Calculations on a defect pair of antisite Ga on the As sublattice and a substitutional N impurity at the As site in zinc-blende gallium(III) arsenide in F-43m (charge +1, spin 1/2, about C1 symmetry, nucleus: As with 4 Ga at 2.44 to 2.54 Å, 3.83 Å from the atom with the most spin) with r²SCAN on HSE06 geometries yield a quadrupole coupling eQVzz/h of ⁷⁵As of 25.6 MHz and a net spin on the atom (in its Voronoi cell) of 0.054 electrons.